Computed values

near-interface N dangling bond back-bonded to two Si for Si3N4 on polar GaN faces, 3.3 Å into the amorphous Si3N4 from interface 2, the N face, (000-1), of GaN against Si3N4, total charge 0, reaction: N• + H2 → N-H + H | HSE (remark: one path at one site in one model; the released atom ends up bonded, not free; not checked against measurements) | ΔEIS vs. DB⁰ + H2(g) 0.38 eV | reaction energy at infinite separation of reactants and products 0.11 eV